{"formula": "hexagonal Be2Hf", "sg": "P6/mmm", "xc": "HSE06", "remark": "not checked against measurements; the lattice has imaginary phonons at 295 K in one or more functionals", "SF, summed over both spins [Å⁻²]": 33.6, "average carrier speed at the Fermi level [×10⁵ m/s]": 6.72, "density of states at the Fermi level [states/(eV atom)]": 0.412}
{"formula": "AuGa2", "sg": "Fm-3m", "xc": "TASK", "remark": "not checked against measurements", "SF, summed over both spins [Å⁻²]": 27.6, "average carrier speed at the Fermi level [×10⁵ m/s]": 14.2, "density of states at the Fermi level [states/(eV atom)]": 0.260}
{"formula": "cubic In3Mg", "sg": "Pm-3m", "xc": "r2SCAN", "remark": "not checked against measurements", "SF, summed over both spins [Å⁻²]": 31.5, "average carrier speed at the Fermi level [×10⁵ m/s]": 15.1, "density of states at the Fermi level [states/(eV atom)]": 0.326}
{"formula": "NaTl-type AlLi", "xc": "LAK", "remark": "not checked against measurements", "SF, summed over both spins [Å⁻²]": 5.70, "average carrier speed at the Fermi level [×10⁵ m/s]": 5.18, "density of states at the Fermi level [states/(eV atom)]": 0.146}
{"formula": "CsCl-type PdSc", "xc": "RPBE", "remark": "not checked against measurements", "SF, summed over both spins [Å⁻²]": 37.7, "average carrier speed at the Fermi level [×10⁵ m/s]": 6.64, "density of states at the Fermi level [states/(eV atom)]": 0.676}
{"formula": "cubic OsSi", "sg": "Pm-3m", "xc": "PBEsol", "remark": "not checked against measurements", "SF, summed over both spins [Å⁻²]": 19.6, "average carrier speed at the Fermi level [×10⁵ m/s]": 12.2, "density of states at the Fermi level [states/(eV atom)]": 0.137}
{"formula": "CrB-type ZrSi", "xc": "r2SCAN + SOC", "remark": "not checked against measurements", "SF, summed over both spins [Å⁻²]": 12.9, "average carrier speed at the Fermi level [×10⁵ m/s]": 6.33, "density of states at the Fermi level [states/(eV atom)]": 0.241}
{"formula": "tetragonal V3B2", "sg": "P4/mbm", "xc": "LAK", "remark": "not checked against measurements", "SF, summed over both spins [Å⁻²]": 21.6, "average carrier speed at the Fermi level [×10⁵ m/s]": 4.76, "density of states at the Fermi level [states/(eV atom)]": 0.297}